Simulation summary

Bi2 Ge2 Se5 (P3̄m1, trigonal) | HSEsol | net magnetic moment μ 0.00 μB per atom
ScRuSi (P-62m) | DFT-r2SCAN | net magnetic moment μ 0.00 μB per atom
ScAuGe (P63mc), (10-13) surface | DFT-r2SCAN | E_surf 1.30 J m⁻²
Ag1 Ga1 O4 Zn2 (I4̄2m, tetragonal) | perturbation theory (r²SCAN) | electronic relative permittivity εel provided to AMSET 5.0
L12 LaPd₃ | DFT-PBEsol | room-temperature resistivity 7.5 uOhm cm
Hf3 Si2 (301) surface (P4/mbm, tetragonal) | DFT-r2SCAN | E_surf 2.32 J m⁻²
Fe2Ir (Cmcm) | DFT-r2SCAN | net magnetic moment μ 2.34 μB per atom
K2AlHF4 (P4/mmm), (211) surface | DFT-r2SCAN | E_surf 0.37 J m⁻²
Ga2 N1 Ti3 (P4₁32, cubic) | DFT-r2SCAN | net magnetic moment μ 0.00 μB per atom
Re5 Sn1 Ti6 (Immm, orthorhombic) | DFT-r2SCAN | Ep,mid/Ep,max of the three principal plasma energies 0.96 | total solar absorptance of a smooth, flat surface 43 % | T_vis (daylight, 10 nm thick film) 15 % | plasmonic figure of merit −ε′/ε″ at 633 nm 0.00 | reflectivity R(λ = 633 nm) 55 % | variation of reflectance R with polarisation at 633 nm 2 points
As1 P2 Sr3 (P6̄2m, hexagonal), temperature: 600, bands: hse06, carriers: holes, doping: 19 | AMSET without the carriers' screening of phonons (r²SCAN's bands fitted to HSE06's, without spin-orbit coupling) | AMSET hole drift mobility at T = 600 K 12 cm²/(V s) | AMSET-calculated p-type mobility at 600 K along the axis with the second-highest mobility 9 cm²/(V s) | fraction of hole scattering due to polar phonons in the pure crystal at 600 K 97 % | hole POP scattering rate at 600 K (undoped crystal) 211.9 per ps | AMSET-calculated mobility at 600 K for a hole concentration of 10¹⁹ cm⁻³ 11 cm²/(V s) | p-type conductivity at p = 10¹⁹ cm⁻³ and 600 K (AMSET) 17 S/cm
Al1 N1 O1 Zn1 (Pca2₁, orthorhombic) | HSEsol | atomic volume 10.8 Å3/atom
BiAl2S4 (P4/nnc) | strained cells' levels (r²SCAN, without spin-orbit coupling) | conduction-band deformation potential 1.0 eV
Y2ScN3 (Immm) | DFT-HSE06 | E_form -1.84 eV atom⁻¹
Be3 O4 Zn1 (I4̄2m, tetragonal) | DFT-r2SCAN | optical dielectric constant calculated with r2SCAN 3.25
Cs1 Cu1 Hf1 Te3 (Cmcm, orthorhombic) | DFT-r2SCAN | computed energy band gap 0.00 eV
B4 Ga8 O18 (Cm, monoclinic) | DFT-r2SCAN | E_form -2.23 eV atom⁻¹
CaC4O4 (I4/mcm) | DFT-HSE06 | computed energy band gap 3.59 eV
Be2 Hg1 Se3 (Cc, monoclinic) | Boltzmann equation in r²SCAN | off-diagonal fraction κOD/κL at 300 K (BTE, r2SCAN) 5.08 % | ⟨Γ/ω⟩ (phonon BTE, r2SCAN, 300 K) 1.67 % | BTE-calculated mean phonon thermal conductivity κph at 300 K using the r²SCAN functional 3.15 W m⁻¹ K⁻¹
defect chalcopyrite CdAl₂Te₄ | r²SCAN+rVV10 | net magnetic moment μ 0.00 μB per atom
Cu3 Gd3 Sb4 (I4̄3d, cubic) | DFT-r2SCAN | E_form -0.82 eV atom⁻¹
Co1 F9 Pd2 (P3̄, trigonal), temperature: 300 | DFT-r2SCAN (remark: without scattering by spins) | κL along the highest-κ direction at 300 K (r2SCAN, BTE) 10.81 W m⁻¹ K⁻¹ | mean κ_lat at 300 K with no phonon–isotope scattering (r2SCAN phonon BTE) 8.57 W m⁻¹ K⁻¹ | κL along a at 300 K (BTE, r2SCAN) 7.39 W m⁻¹ K⁻¹ | phonon thermal conductivity along b at 300 K from r²SCAN Boltzmann transport calculations 7.39 W m⁻¹ K⁻¹ | lattice contribution to the c-axis thermal conductivity at 300 K from Boltzmann transport theory at the r2SCAN level 10.81 W m⁻¹ K⁻¹
Mo1 Ta2 (105) surface (I4/mmm, tetragonal) | DFT-r2SCAN | E_surf 2.94 J m⁻²
Ni9 O10 Zn1 (P1̄, triclinic) | r²SCAN+U | highest zone-centre vibrational wavenumber excluding the longitudinal-optical (LO) shift 547 cm^-1 | fraction of the total IR intensity in the strongest line 29 % | maximum IR mode intensity 3271 km/mol per formula unit | total IR intensity per unit volume 61.23 km/mol per Å³ | frequency of the most intense IR-active mode 370 cm^-1